DFT results

Bi₂AsSe (No. 166), v_Bi× center, 28-atom simulation cell by PBEsol => average DOS within approximately ±0.4 eV of the Fermi level 0.388 states/eV per atom
ordered HfS₁.₆Se₀.₄ (No. 12) by PET-MAD-S 1.6+D3(BJ) (machine-learned potential) => mean atomic volume 22.9 Å^3/atom
InAl₅P₆ (No. 21), P_Al× center (site 2 of 3), 24-atom simulation cell by HSE06 => calculated maximum gap around the Fermi energy 0.817 eV, calculated ε(lowest unoccupied) − ε(highest occupied) 0.000 eV, net spin magnetisation per cell 0.000 Bohr magnetons, maximum atom-resolved spin moment 0.000 Bohr magnetons
ScSbS₃ (No. 12) by r2SCAN => calculated VBM–CBM gap 0.64 eV
MgBrAt (No. 12) by rVV10 => formation energy -1.38 eV per atom
Hf2VSi2Ge (Cmmm) by HSE06 => incompressibility 134 GPa
L21 Co₂FeAl, vanadium on the aluminum site, 25% V-doped by v2-sregTM => average DOS within approximately ±0.4 eV of the Fermi level 0.567 states/eV per atom, spin polarization around the Fermi energy -1.46 %, net spin magnetisation per cell 21.3 Bohr magnetons, maximum atom-resolved spin moment 2.842 Bohr magnetons
U₂CrN₃ (No. 71) by PBEsol => calculated VBM–CBM gap 0.00 eV
monazite-type strontium selenate, (001) slab, film 10.4 angstroms in thickness by HSE06 => surface energy γ 0.34 J m⁻²
Ti₃Nb₂ (No. 139) by OFR2 (remark: doubtful: it includes the strain energy of another functional's geometry) => formation energy 0.08 eV per atom
La6P5S (C2/m), (010) surface, 18.9 Å film by r²SCAN+D4 => work function Φ 2.86 eV
CaPdNiP₂, (100) surface slab, ~8 Å thick, outermost Ca replaced by La by vdW-DF2 => work function Φ 3.92 eV
Sr₂AuN (No. 160), (11-20) slab, film 7.6 angstroms in thickness by r2SCAN => valence band maximum below the vacuum level 1.96 eV
InGa₅AlAs₇ (No. 160), v_As× center (site 5 of 7), 42-atom simulation cell by r²SCAN+D3(BJ)-ATM (remark: doubtful) => net spin magnetisation per cell 0.077 Bohr magnetons, maximum atom-resolved spin moment 0.011 Bohr magnetons
LiScAuAl (No. 216), (110) slab, film 4.5 angstroms in thickness by N12-SX => electron affinity (EA) 2.79 eV
chalcopyrite BeGeN₂, (110) slab, film 4.4 angstroms in thickness by PBEsol => surface energy γ 2.37 J m⁻²
BeCdZn₂S₄ (No. 8), N_S center (site 2 of 8), 3.12% N-doped by HSE06 => calculated maximum gap around the Fermi energy 3.015 eV, calculated ε(lowest unoccupied) − ε(highest occupied) 0.000 eV
Ba₃In₂Sn₃ (No. 11), Al_Sn center (9-fold site), site fraction 1/12 by r2SCAN => substitution energy 1.16 eV
Au₃In₂Sb (No. 12), Sb_Au× center (site 2 of 2), 36-atom simulation cell by HSE06 => average DOS within approximately ±0.4 eV of the Fermi level 0.321 states/eV per atom
LaAgSeTe (No. 166) by r²SCAN+rVV10 => calculated direct gap Eg,dir 1.823 eV
KLiPdCl6 (P312), (11-20) surface, 9.4 Å film by optB88-vdW => electron affinity (EA) 7.01 eV
indium tantalate (No. 65), (100) slab, film 10.1 angstroms in thickness by r²SCAN+D3(BJ)-ATM => valence band maximum below the vacuum level 6.67 eV
Sc₅CN₄ (No. 87) by PET-OMAD-S (machine-learned potential) => formation energy -1.70 eV per atom
Ca₂AgCu₄As₃ (No. 21), Se_As center (4-fold site), site fraction 1/9 by HSE03 => average DOS within approximately ±0.4 eV of the Fermi level 0.228 states/eV per atom